Computed values

MoVS4 (Cm), sheet, 1 layer; r²SCAN+D3(BJ); ΔH$_f$: -0.97 eV atom⁻¹
spinel cadmium indate (Fd$\bar{3}$m); PBEsol; lattice constant a: 9.191 Å [experimental value: a = 9.165 Å (spinel)]
tantalum molybdenum selenide TaMoSe$_4$ (C2/m); MS-B86bl (remark: doubtful: it includes the strain energy of another functional's geometry); ΔH$_f$: -0.65 eV atom⁻¹
Ti-Nb-Mo compound TiNb$_2$Mo (Fm$\bar{3}$m), (110)-oriented surface, 4.5 Å thick; SG4; computed VBM–CBM gap: 0.00 eV
magnesium hafnium arsenide MgHfAs$_2$, (11-20) film, thickness: approx. 8 Å, indexing: ordered cell, substitution: P for outermost As; HSE06; valence band maximum below the vacuum level: 4.43 eV
FeCoAl2 (P4/mmm); rev-vdW-DF2; mean density of states in a window of roughly ±0.4 eV centred on E$_F$: 0.798 states/eV per atom; spin polarization near the Fermi level: -28.24 %; largest local spin magnetic moment μ$_{spin}$: 0.419 μ_B
Ti-Ta-Co compound Ti$_5$TaCo$_6$, (010) film, t$_{film}$ ≈ 12 Å, surface ∥ parent {110}_cubic, outermost Co → Pt; PBEsol (remark: doubtful); computed VBM–CBM gap: 0.00 eV
Ti2C (I41/amd), B substituting for C, 1 in 8; AM05; mean density of states in a window of roughly ±0.4 eV centred on E$_F$: 0.568 states/eV per atom
In$_2$Hg$_4$AuLiS$_8$ (Pm); r2SCAN; mean atomic volume: 24.9 Å³/atom
V (vanadium) (Im$\bar{3}$m), (001)-oriented surface, 5.9 Å thick; PBEsol; avg. NN distance r$_{NN}$: 2.488 Å; film thickness t from the outermost nuclear positions: 4.178 Å; smallest interatomic separation: 2.488 Å
Sr3YZn4 (P4/mmm), neutral Zn vacancy (5-fold site), 32-atom cell, from the pure elements; HSE06 (remark: doubtful: it includes the strain energy of another functional's geometry); formation energy E$_f$: 1.18 eV
Hf-Pd-Cu compound HfPdCu, (110) film, thickness of about 7 Å, with substitution of the outermost Cu by Co; PBEsol; work function Φ: 4.36 eV
Y3Pd2 (R-3), Sc substituting for Y (10-fold site), 1 in 18; HSE06; mean density of states in a window of roughly ±0.4 eV centred on E$_F$: 0.800 states/eV per atom
Y6RhIn2 (P-62m), neutral Y vacancy (13-fold site), 27-atom cell; HSE12s; mean density of states in a window of roughly ±0.4 eV centred on E$_F$: 1.019 states/eV per atom
Cs-Sn-Bi compound CsSnBi (P6$_3$mc); PBEsol (remark: doubtful); mean electronic dielectric constant ε$_∞$: 22.97; long-wavelength index of refraction (isotropic average): 4.793
bismuth gallium oxide BiGaO$_3$ (Pmc2$_1$); r2SCAN; mean atomic volume: 12.9 Å³/atom